With r2SCAN, we obtain for Cd5SSeTe3 (R3m) (R3m order with 7% unlike pairs) an energy relative to the R3m order with 14% unlike pairs of 0.039 meV/atom.